First-principles data

Formula; Space group; Case; Functional; Remark; Result; observed
Mg2CdPt3Zn2; Immm; -; SevenNet-0 (machine-learned potential); -; mean atomic volume 16.0 Å³ per atom; -
Ba₃CaTe₄; P4/mmm; -; DFT (PBEsol); -; effective mass of electrons 0.36 m₀; -
HfV₂O₄; I4₁/amd; -; DFT (PBEsol); -; computed bandgap energy 0.52 eV; -
LaNi₄Ag; F4̄3m; -; PBEsol+SOC; -; electronic density of states near the Fermi level (within about 0.2 eV) 1.083 states/eV per atom; -
Heusler ZrPd₂Al; Fm3̄m; under biaxial strain of +3% in the (001) plane; DFT (PBEsol); -; "electronic density of states near the Fermi level (within about 0.2 eV) 0.698 states/eV per atom; Fermi-surface average of vF 3.655 10⁵ m/s; E(ε) − E(0) 9.818 meV atom⁻¹; mean in-plane normal stress in the tension-positive convention 3.334 GPa"; -
TaB₂ (tantalum diboride); R3̄m; -; r²SCAN-L; -; ΔHf -0.33 eV atom⁻¹; TaB2 (AlB2 type, P6/mmm): formation enthalpy = -52 kcal/mol (298 K)
In4GaSb5; Imm2; +2.4% biaxial strain in the (001) plane; r2SCAN meta-GGA; -; mean atomic volume 34.7 Å³ per atom; -
GaAl₂Sb₃; P31m; -; DFT (PBEsol); without LO-TO splitting; ω_max(Γ) 315 cm-1; -